Computed values

[PBEsol] Ta (Im-3m), randomly placed Hf atoms on Ta sites, 3.0 per 100 lattice sites: typical Hf–Hf NN distance = 4.74 Å, typical d_NN(Hf→Ta) = 2.88 Å, typical Ta–Ta NN distance = 2.82 Å